DFT results

InSbSe3, nanosheet, at the lattice parameters of BiSbSe3
functional: MS2
calculated VBM–CBM gap: 0.80 eV